DFT results

formula, space group, theory, remark, energy of mixing from In3GaP4 and Al3GaP4 in the P-43m structure [meV/atom]
Al2InGaP4, P-42m, rSCAN, doubtful: it includes the strain energy of another functional's geometry, 9.217